1. La3Zn2Ga (Cmmm), neutral Ga vacancy, 24-atom cell: HSE average DOS within approximately ±0.4 eV of the Fermi level 0.804 states/eV per atom
2. (0001) Mo₃Ta₂ surface (R3̄m), film 13.9 angstroms in thickness: AM05 (remark: doubtful: it includes the strain energy of another functional's geometry) surface formation energy 3.81 J/m^2
3. Sc₄C₂F₃, substitutional B impurity at the C site (B_C) in a sheet, on 1 of 8 sublattice sites: GGA-PBEsol work function Φ 3.87 eV
4. (100) HoSF surface (P4/nmm), film 3.7 angstroms in thickness: HSE12s EA 2.74 eV
5. Y₈Sb₃Te₄S (R3̄m), substitutional Si impurity at the Sb site (Si_Sb), on 1 of 6 sublattice sites: HSE average DOS within approximately ±0.4 eV of the Fermi level 0.353 states/eV per atom
6. (001) PdScSi surface (Pnma), film 11.2 angstroms in thickness: r²SCAN work function Φ 3.35 eV
7. Hf3ZrS5Te3 (P3m1), neutral Te-on-S antisite (site 1 of 5), 48-atom cell: r2SCAN-L average DOS within approximately ±0.4 eV of the Fermi level 0.207 states/eV per atom
8. BiMg₂Li₂As (P4̄m2): r2SCAN+D3(BJ) (remark: doubtful: it includes the strain energy of another functional's geometry) heat of formation -0.69 eV atom⁻¹